formula & space group & theory & volume [Å³/atom] \\
\hline
HgZn$_{3}$S$_{4}$ & Amm2 & r²SCAN & 21.0 \\